TASK gives VTi2S3Se3 in P3m1 a calculated E_g of 0.0 eV.
r²SCAN+SOC gives A15 Mo3Sn in Pm-3n an E_f of 0.1 eV/atom.
MACE-MPA-0 (machine-learned potential) gives V3TaGe2C2 in P3m1, No. 156 a lowest Γ-point phonon frequency excluding acoustic modes (imaginary reported as negative) of 78.25 cm-1.
r²SCAN+SOC predicts that intermetallic Ti6HfAl in P-6m2, No. 187 (biaxial ε_∥ = +0.5%, (0001) plane) has a N(E) within ~0.2 eV of E_F of 0.822 states/eV per atom, an energy relative to the unstrained structure of 0.652 meV/atom and a mean in-plane stress σ_∥ (positive = tensile) of 1.123 GPa.
PET-OMAD-S (machine-learned potential) predicts that CdAg2GeTe4 in I-42m, No. 121 has a bulk modulus K of 45 GPa.
r2SCAN gives Zr2MgIn in Cmmm a mass density of 6.083 g/cm3, an average nearest-neighbor distance ⟨d_NN⟩ of 3.114 Å, a lattice parameter along the a axis of 6.228 Å, a b-axis lattice constant of 8.945 Å, a c lattice constant of 3.152 Å and a ⟨d⟩ from the Mg site to its 12 NNs of 3.143 Å.
rVV10 gives Ge3Ga3Sb3SeS2 in P31m, No. 157 (+2% [11-20] uniaxial strain) a lowest Γ-point phonon frequency excluding acoustic modes (imaginary reported as negative) of 50.43 cm-1.
r2SCAN gives intermetallic MgHfAg4 in Cmmm, No. 65 a N(E) within ~0.2 eV of E_F of 0.386 states/eV per atom.
OFR2 predicts that intermetallic Au5In in P4/mmm, No. 123 has an E_f of -0.1 eV/atom.
HSE06 gives rubidium scandium cadmium fluoride (RbScCdF6) in P312, No. 149 a lowest Γ-point phonon frequency excluding acoustic modes (imaginary reported as negative) of 71.76 cm-1.
PBEsol gives intermetallic MgRuCuSn in F-43m, No. 216 a bulk modulus K of 135 GPa.
BEEF-vdW gives HfZr2TiN4 in Pmmm an E_f of -1.6 eV/atom.
PBEsol predicts that intermetallic NbPtAl in F-43m, No. 216 has a V/N of 18 Å³ per atom.
HISS+SOC gives barium palladium copper silicide (BaPdCuSi) in R3m, No. 160 a N(E) within ~0.2 eV of E_F of 0.336 states/eV per atom and an average Fermi velocity of 7.308 10⁵ m/s.
HSE06 gives intermetallic Ti2Rh in I4/mmm, No. 139 (biaxial ε_∥ = -1.2%, (001) plane) a calculated E_g of 0.0 eV. When unstrained Ti2Rh (phase not stated) is measured, the band gap is 0 eV (a metal, no gap).
PBEsol predicts that ordered Ga0.25Al0.75As in P3m1, No. 156 (remark: doubtful) has a static dielectric constant ε_0 of 12.